DFT results

According to r²SCAN+rVV10, MoWSeTeS2 (#156) has a ΔE_mix vs. P3m1 WMoSeTe3 and P3m1 WMoSeS3 of 19.10 meV per atom.